CuNi3O4 [Fmmm] by r²SCAN+rVV10 → mean density of states in a window of roughly ±0.4 eV centred on EF 0.420 states/eV per atom, mixing energy relative to CuO and NiO in the P42/mmc structure 0.105 meV atom⁻¹